DFT results

Task: estimate the vdW-DF-cx result for a tetragonal Sc3Ir2Ni(101) slab [P4/mmm] (film 12.0 angstroms in thickness).
Answer: electron work function 2.7 eV